Formula  Symmetry  Theory  Mean atomic volume [Å3/atom]
Hf4VC5  I4/mmm  PBEsol  11.6